Computed values

The reaction SiH2Cl2(g) → SiHCl2* + H* (dissociative adsorption) at the two atoms of one dimer (bare Si and bare Si) on otherwise Cl-covered Si(001) with a (2×1) reconstruction (2.36 nm² cell) was studied in transition-state theory on HSE06-D3(BJ)//r²SCAN+rVV10 with a ωB97M-V cluster correction (remark: r2SCAN+rVV10 missed its lab check on barriers), where its log10 of the reaction rate per free site in s⁻¹ from the gas at 1 Torr and 400 °C equals 2.3, its log10 of the reaction rate per free site in s⁻¹ from the gas at 1 Torr and 600 °C equals 2.1, its log10 of the reaction rate per free site in s⁻¹ from the gas at 1 Torr and 800 °C equals 2.0, its log10 of the reaction rate per free site in s⁻¹ from the gas at 1 Torr and 1000 °C equals 1.9, its log10 k_ads→TS (k in s⁻¹) at 400 °C equals 8.2 and its log10 k_ads→TS (k in s⁻¹) at 600 °C equals 9.1.